Simulation summary

We ran DD-r2SCAN on substitutional chromium on the aluminum site (CrAl) in wurtzite AlN in P63mc (net magnetization 3 μB (q = 0), 4 μB (q = -1)) (remark: such values missed their lab check) and found that its luminescence band width at 0 K for capture of an electron by the defect with charge 0 is 0.62 eV and its emission bandwidth at 0 K for hole capture by a center of charge -1 is 0.60 eV.

We ran DD-r2SCAN on the yttrium-vacancy pair (YAl–VO) in alpha-Al2O3 (spin state with total moment 0 μB for defect charge +2 and 1 μB for defect charge +1, metastable form of the defect at charge +1) (remark: such values missed their lab check) and found that its luminescence band width at 0 K for capture of an electron by the defect with charge +2 is 0.76 eV and its emission bandwidth at 0 K for hole capture by a center of charge +1 is 0.78 eV.

When Sc on Hf's site next to a vacancy of O in HfZrO4 in Pc (on the O site with 2 Hf + 1 Zr neighbours at a mean 2.11 Å, net spin 1 μB at charge 0 and 0 μB at charge -1, in a metastable form at charge -1) is calculated with HSE06 (remark: the host also self-traps holes; such values missed their lab check), the emission bandwidth at 0 K for hole capture by a center of charge -1 is 0.50 eV.

When the tungsten-hydrogen pair (W_{Hf}–H_{i}) in m-HfO2 (spin state with total moment 2 μB for defect charge -1 and 1 μB for defect charge -2, metastable form of the defect at charge -1) is calculated with DD-r2SCAN (remark: the host also self-traps holes; such values missed their lab check), the emission bandwidth at 0 K for hole capture by a center of charge -2 is 0.51 eV.